Task: estimate the one-shot HSE06 on r2SCAN+rVV10 orbitals and geometries result for a free-standing HfO2 slab (parent phase: monoclinic P21/c, orientation: (011), cation layers: 8) (with 3 NH3 taken up on each face per 37 Å² cell) (remark: this method missed its lab check; sensitive to the arrangement of H; the k-mesh can miss a band edge).
Answer: ionization energy (IE) from the bulk VBM to the higher of the two faces' vacuum levels 5.16 eV and ionisation energy from the bulk band edge (face with the lower vacuum level) 5.05 eV